compound	space group	system	method	result
Zn2ZrSi	#123	-	DFT-PBEsol	formation energy -0.45 eV/atom
Al4Ni3Fe	#123	(100) biaxial strain, ε = -2.4%	PET-OMAD-S (machine-learned potential)	cell volume per atom 11.5 Å^3/atom
Rb4TeSe	#123	-	DFT-r2SCAN	ρ_calc 3.184 g/cm³; average nearest-neighbour interatomic distance 3.556 Å; a-axis length 5.859 Å; cell length c 8.332 Å; mean bond length between the Te site and its 8 nearest neighbours 3.655 Å
SrYPtGa	Amm2	-	DFT-PBEsol	cell volume per atom 25.2 Å^3/atom